Simulation summary

Calculations on Pt₆VSb (space group P4/mmm, no. 123) with r²SCAN yield a spectral reflectance R(λ) at 450 nm of 61 %, a spectral reflectance R(λ) at 550 nm of 59 %, a spectral reflectance R(λ) at 633 nm of 59 % and a spectral reflectance R(λ) at 650 nm of 59 %.

With r²SCAN, we obtain for Sn₃GaSr₂ (space group Pmm2, no. 25) a spectral reflectance R(λ) at 450 nm of 45 %, a spectral reflectance R(λ) at 550 nm of 52 %, a spectral reflectance R(λ) at 633 nm of 45 % and a spectral reflectance R(λ) at 650 nm of 44 %.